Simulation summary

CsNa2Bi(10-10) in P-3m1, film 9.7 angstroms in thickness | r2SCAN+SOC (remark: doubtful: it includes the strain energy of another functional's geometry) | surface energy 0.3 J/m2
epsilon-tungsten semicarbide(11-20), film 10.4 angstroms in thickness | BEEF-vdW (remark: doubtful: it includes the strain energy of another functional's geometry) | surface energy 3.4 J/m2
Mg2AgInSe4(010) in Cm, film 4.3 angstroms in thickness | HSE06 hybrid DFT | surface energy 0.3 J/m2
Sc3Ir2Co(10-10) in P-3m1, film 11.6 angstroms in thickness | MACE-MPA-0 (machine-learned potential) | surface energy 1.8 J/m2
TaNbInC(11-20) in P-6m2, film 6.3 angstroms in thickness | r2SCAN+SOC (remark: doubtful: it includes the strain energy of another functional's geometry) | surface energy 2.3 J/m2
ordered ScTa0.5Nb0.5Ge(001) in P-4m2, film 14.7 angstroms in thickness | MACE-MPA-0 (machine-learned potential) | surface energy 1.1 J/m2
MoPd3 in R-3m, (11-20) surface, 8.2 Å film | MEAM (force field) | surface energy 2.0 J/m2
CaO2 (calcium peroxide) in Immm, (001) face, film 9.1 angstroms in thickness | DFT-LDA (remark: doubtful: it includes the strain energy of another functional's geometry) | surface energy 0.9 J/m2